α-quartz silicon(IV) oxide (P3221), Ga-on-Si substitution (Ga_Si), charge 0, spin 1/2, about C1 symmetry, nucleus: O with 1 Si at 1.60 Å and 1 Ga at 1.77 Å, 2.79 Å from the atom with the most spin | PBEsol on HSE06 geometries (remark: HSE06, which gave the structure, may spread the hole too far) | Fermi contact hyperfine coupling a_iso of ¹⁷O -6.33 MHz | ¹⁷O dipolar hyperfine coupling T (A∥ = a_iso + 2T) -18.4 MHz | electric quadrupole interaction constant eQV_zz/h of O-17 -3.86 MHz | ∫(ρ↑ − ρ↓) dV over the atom's Voronoi cell 0.118 electrons